Calculated properties

1. Ti3SiO (Cmcm), Br substitutional on O, substitution level 1/6: DFT (PBEsol) average DOS within approximately ±0.4 eV of the Fermi level 0.577 states/eV per atom
2. Au (C2/m), Pd substitutional (site 2 of 2), substitution level 1/27: DFT (PBEsol) (remark: doubtful) average DOS within approximately ±0.4 eV of the Fermi level 0.259 states/eV per atom
3. TaNi3 (P6_3/mmc), neutral Ta-on-Ni antisite defect, periodic cell with 24 atoms: HSE06 hybrid DFT average DOS within approximately ±0.4 eV of the Fermi level 0.352 states/eV per atom
4. BaAuAl6 (P4/mmm), Sn substitutional on Al (5-fold site), substitution level 1/24: DFT-LDA average DOS within approximately ±0.4 eV of the Fermi level 0.274 states/eV per atom
5. Zr3PAs (Cmcm): MS0 average DOS within approximately ±0.4 eV of the Fermi level 0.581 states/eV per atom
6. Nb3CrAl2C2 (P3m1), neutral Al-on-Nb antisite defect (site 3 of 3), periodic cell with 32 atoms: r2SCAN meta-GGA average DOS within approximately ±0.4 eV of the Fermi level 0.431 states/eV per atom
7. NbMoSe3Te (Imm2): TASK average DOS within approximately ±0.4 eV of the Fermi level 0.448 states/eV per atom
8. In6GaSb7 (C2/m), Sn substituting for In (site 1 of 3), 1 in 18: r2SCAN meta-GGA average DOS within approximately ±0.4 eV of the Fermi level 0.562 states/eV per atom
9. ZrFe10Si2 (C2/m), neutral vacancy on the Si sublattice, periodic cell with 26 atoms: r2SCAN meta-GGA average DOS within approximately ±0.4 eV of the Fermi level 0.596 states/eV per atom, degree of spin polarisation around E_F -28.44 %, total spin moment per cell 47.93 μ_B, largest atomic spin magnetic moment 2.877 μ_B
10. Sc4IrAg3 (R-3m): r2SCAN meta-GGA average DOS within approximately ±0.4 eV of the Fermi level 0.684 states/eV per atom
11. Pd2AgTe4 (I4_1/amd): r2SCAN+SOC average DOS within approximately ±0.4 eV of the Fermi level 0.554 states/eV per atom
12. RuRhCo (I4mm), neutral vacancy on the Rh sublattice, periodic cell with 27 atoms: r2SCAN+rVV10 average DOS within approximately ±0.4 eV of the Fermi level 1.171 states/eV per atom, degree of spin polarisation around E_F -7.23 %, largest atomic spin magnetic moment 2.055 μ_B
13. SrAg2Al5 (Immm), neutral vacancy on the Sr sublattice, periodic cell with 32 atoms: DFT (PBEsol) average DOS within approximately ±0.4 eV of the Fermi level 0.303 states/eV per atom
14. Pt5PdZn2 (Pbam): r2SCAN meta-GGA average DOS within approximately ±0.4 eV of the Fermi level 0.767 states/eV per atom
15. YSc2Rh3 (P4/mmm), Au substitutional on Rh (13-fold site), substitution level 1/12: r2SCAN+D3(BJ) average DOS within approximately ±0.4 eV of the Fermi level 0.446 states/eV per atom
16. ZrMo3Hf2Ta2C4N4 (C2/m): optPBE-vdW average DOS within approximately ±0.4 eV of the Fermi level 0.359 states/eV per atom
17. 2H-NbS2 (P6_3/mmc): r2SCAN+D3(BJ) average DOS within approximately ±0.4 eV of the Fermi level 0.689 states/eV per atom
18. ScS (P63/mmc), (11-20) surface, 7.2 Å film: HSE06 hybrid DFT average DOS within approximately ±0.4 eV of the Fermi level 0.481 states/eV per atom
19. ZrTi6Sn4 (R-3m), neutral native Sn interstitial, periodic cell with 33 atoms: r2SCAN meta-GGA average DOS within approximately ±0.4 eV of the Fermi level 0.863 states/eV per atom
20. mitrofanovite Pt3Te4, Pd substitutional on Pt (next to 6 Te), 8.33% Pd doping: rev-vdW-DF2 average DOS within approximately ±0.4 eV of the Fermi level 0.347 states/eV per atom
21. Nb4InC2P (P-6m2), As substitutional on P, substitution level 1/4: SOGGA average DOS within approximately ±0.4 eV of the Fermi level 0.391 states/eV per atom
22. Ca2YAu2AgIn3 (Cm): DFT (PBEsol) average DOS within approximately ±0.4 eV of the Fermi level 0.500 states/eV per atom
23. Sr4Cu4Sb3As (I4mm): DFT (PBEsol) average DOS within approximately ±0.4 eV of the Fermi level 0.163 states/eV per atom, excess enthalpy over a mechanical mixture of P4/nmm SrCuAs and P4/nmm SrCuSb 1.350 meV atom⁻¹
24. Nb9Pd25Ge2 (C2), far pair: DFT (PBEsol) average DOS within approximately ±0.4 eV of the Fermi level 0.590 states/eV per atom, pair binding energy (negative = bound) 0.892 eV